Calculated properties

According to r²SCAN+D3(BJ), ThOI2 in R3m has an a-axis lattice constant of 4.034 Å and a c of 24.64 Å.
At the r2SCAN meta-GGA level, the Zr-Zn-Cu compound Zr16Zn15Cu in Fm-3m shows an a-axis lattice constant of 13.28 Å.